HSE06 run on TaWO4 (010) surface (space group Cmmm, no. 65), top layer O, then TaWO2, from the bulk band edges finished: ionization energy = 4.38 eV
r2SCAN+rVV10 run on C7H9Cl4Hg2NO (space group P-1), (-111) surface, ending in H over H and H, from the bulk band edges finished: ionization energy = 6.92 eV
HSE06 run on Cs2MgCl4 (space group Pnma), (100) surface, ending in Cs over 2 Cl, Cl, Mg and Cs, from the bulk band edges finished: ionization energy = 7.85 eV
r2SCAN+rVV10 run on laurionite-type Ba(OH)I (001) surface, top layer I, then H, from the bulk band edges finished: ionization energy = 6.34 eV
r2SCAN+U run on Co3AsO8 (20-1) surface (space group C2/m, no. 12), top layer half a plane of Co, then 4 O, from the bulk band edges finished: ionization energy = 5.78 eV
HSE06 run on CuInTeS (010) surface (space group Cc, no. 9), top layer Cu, then S, from the bulk band edges finished: ionization energy = 5.56 eV
HSE06 run on CuScS2 (10-12) surface (space group P3m1, no. 156), top layer S, then Cu, from the bulk band edges finished: ionization energy = 5.56 eV
r2SCAN run on Mn2Fe(CN)6 (10-10) surface (space group P-31m, no. 162), top layer 2 N, then Mn, from the bulk band edges finished: ionization energy = 6.04 eV